First-principles data

Formula  Symmetry  Case  Method  Remark  Average outward breathing displacement of the defect's nearest neighbours [Å]  max. displacement of host atoms [Å]
Sr₄GeSeI₂  P2/m, #10  neutral Se-site vacancy, supercell of 32 atoms  r2SCAN  -  -0.020  0.047
CuPd₄Sr₂Ge₃  P4̄m2, #115  neutral Pd-site vacancy (site 2 of 3), supercell of 30 atoms  r2SCAN  -  -0.095  0.191
SnPbLa₂O₆  R3, #146  neutral Pb-site vacancy, supercell of 40 atoms  r2SCAN  -  0.043  0.391
Sn₂Si₆C₇Ge  Cm, #8  neutral Si-site vacancy (site 3 of 6), supercell of 32 atoms  r2SCAN  doubtful: the cell, or its vacuum, may be too small for this result  0.538  0.937
Mn₂Sb₂O₇  Fd3̄m, #227  neutral Sb on the Mn site, supercell of 44 atoms  PBEsol  not the ground state  0.105  0.116
PdNb₂Zr₂  I4/mmm, #139  neutral Zr-site vacancy, supercell of 25 atoms  r2SCAN  -  0.013  0.164
NiIrY₂  Fm3̄m, #225  neutral Y-site vacancy, supercell of 32 atoms  r2SCAN  -  0.148  0.203
SnHf₂Se₅Te  Cm, #8  neutral Se-site vacancy (site 4 of 5), supercell of 27 atoms  r²SCAN+D3(BJ)  -  0.151  0.304
CuSnBiSe3  P21/m  neutral Sn vacancy, 24-atom cell  r2SCAN  -  0.015  0.999
Al₄Ga₃InAs₈  Pm, #6  neutral As-site vacancy (site 7 of 8), supercell of 64 atoms  r2SCAN  -  -0.232  0.972
LaPdAuAg  R3m  neutral Au vacancy, 32-atom cell  r2SCAN  -  -0.024  0.175
YPd4Zn8  C2/m  neutral Zn vacancy (site 1 of 4), 26-atom cell  r2SCAN  -  -0.018  0.493
BiBa₄TeO  P2₁/m, #11  neutral Bi-site vacancy, supercell of 28 atoms  r2SCAN  -  -0.010  0.255
WCoMg₂O₆  R3, #146  neutral W-site vacancy, supercell of 40 atoms  HSE06  -  0.358  0.481
CuCoTi₂  P4mm, #99  neutral Co-site vacancy (site 1 of 3), supercell of 48 atoms  PBEsol  -  -0.023  0.822
CoLaC  P4₂/mmc, #131  neutral Co-site vacancy, supercell of 24 atoms  r2SCAN  -  0.107  0.107
ThAsS  P4/nmm, #129  neutral S-site vacancy, supercell of 24 atoms  r2SCAN  -  0.022  0.034
Ni6GaAl5  Cmmm  neutral Al vacancy (site 3 of 3), 36-atom cell  r2SCAN  -  -0.017  0.035
Li3TaO4  C2/m  neutral O vacancy (next to 5 Li and 1 Ta), 48-atom cell  r2SCAN  -  0.316  0.379
Rh₂TiSi  I4/mmm, #139  neutral Ti on the Si site, supercell of 32 atoms  r2SCAN  -  0.038  0.063
ScPtPd2  P4/mmm  neutral Pt-on-Pd antisite, 32-atom cell  r2SCAN  -  0.001  0.016
IrTiGe  P6̄2c, #190  neutral Ti-site vacancy, supercell of 36 atoms  r2SCAN  -  -0.026  0.188
Y2Ir3Rh  R-3m  neutral Y-on-Rh antisite, 24-atom cell  r2SCAN  -  0.058  0.108
CoFeTaTi  F4̄3m, #216  neutral Ta on the Fe site, supercell of 32 atoms  r2SCAN  -  0.051  0.061
InZnGeN₃  P2₁, #4  neutral Zn on the Ge site, supercell of 36 atoms  r2SCAN  -  0.114  0.134
Fe2RhNi9  P4/mmm  neutral Rh vacancy, 48-atom cell  PBEsol  -  -0.051  0.064
Ni6In2SnSb  P-6m2  neutral Sb-on-In antisite, 30-atom cell  r2SCAN  -  -0.061  0.094
Al₁₂W₂NbTi  Pmmm, #47  neutral Nb on the W site, supercell of 32 atoms  r2SCAN  -  0.013  0.022
CdZn5SeTe5  Cm  neutral Te vacancy (site 2 of 5), 36-atom cell  PBEsol  -  -0.313  1.422
TiMo7  R-3m  neutral Ti vacancy, 32-atom cell  r2SCAN  -  -0.044  0.099
Al₄GeSiO₁₀  Amm2, #38  neutral Al-site vacancy (site 1 of 2), supercell of 48 atoms  r2SCAN  -  0.169  0.263
AgPd₂La₃  R3̄c, #167  neutral La-site vacancy, supercell of 24 atoms  r2SCAN  -  0.011  0.204